First-principles data

first-order quasi-harmonic phonons in HSE06 (with r²SCAN's k-mesh correction) predicts that Cs2GaAlTe4 (I-42m, #121) has a proportion of the positive thermal expansion contribution cancelled by negative-Grüneisen phonons at room temperature in HSE06 of 0.00 %.